DFT results

| formula | case | theory | remark | result |
|---|---|---|---|---|
| Cl-terminated α-cristobalite SiO$_2$(101) (4.9 Cl/nm²) | reaction Cl* + BuSH → SBu* + HCl (BuSH = butanethiol), slab cell with a surface area of 1.63 nm² | ωB97M-V//r2SCAN+rVV10 with a CCSD(T) cluster correction | r2SCAN+rVV10 missed its lab check on barriers | TS energy relative to separated reactants 1.14 eV |
| bare (0001) face of ruthenium | reaction HfCp(NMe2)3 → C11H22HfN3* + H* (by C-H scission; HfCp(NMe2)3 = (cyclopentadienyl)tris(dimethylamido)hafnium) at a full inhibitor layer of HCOOH (bound by HCOOH → CHO2* + ½ H2; 7.6 per nm²), slab cell with a surface area of 1.57 nm² | optB88-vdW//r2SCAN+rVV10 | not checked against measurements; an unconfirmed saddle; the inhibitors move aside, over an unknown barrier | TS energy relative to separated reactants 0.05 eV; E$_a$ from the adsorbed state 1.27 eV; TS energy on the inhibited surface relative to that on the uninhibited surface, each at its best site 2.22 eV |
| bare (110) face of tungsten | reaction AlMe2(OiPr) → AlC4H10O* + CH3* (AlMe2(OiPr) = isopropoxodimethylaluminium) at a full inhibitor layer of aniline (bound by aniline → C6H6N* + ½ H2; 2.0 per nm²), slab cell with a surface area of 1.48 nm² | r2SCAN+rVV10 | not checked against measurements; a higher saddle may lie on the way | TS energy relative to separated reactants -1.63 eV; E$_a$ from the adsorbed state 0.13 eV; TS energy on the inhibited surface relative to that on the uninhibited surface, each at its best site 1.35 eV |
| a-Si$_3$N$_4$ slab terminated by NH$_2$ (4.3 nm⁻²) and NH (4.3 nm⁻²) | reaction [C5H9O2]* + Mo(CO)6 → [C5H9O2]Mo(CO)5* + CO at a full inhibitor layer of pivalic acid (bound by tBuCOOH + NH2* → C5H9O2* + NH3; 3.4 per nm²), less one molecule per cell,, slab cell with a surface area of 1.16 nm² | rev-vdW-DF2//r2SCAN+rVV10 | not checked against measurements; its edge-sharing tetrahedra may be unusually reactive; one patch of a glass that a learned potential made; the slab has a lower form | TS energy relative to separated reactants 0.96 eV; E$_a$ from the adsorbed state 1.47 eV; reaction energy to the adsorbed products, relative to the separated reactants 0.55 eV; reaction energy from the separated reactants to the separated products 0.56 eV |